Computed values

Formula & Space group & Method & Basal-plane hole effective mass [m_e] & c-axis hole effective mass [m_e] \\
\hline
PdMgTeO$_{6}$ & P$\bar{3}$1c, no. 163 & DFT-r2SCAN & 4.8 & 2.1 \\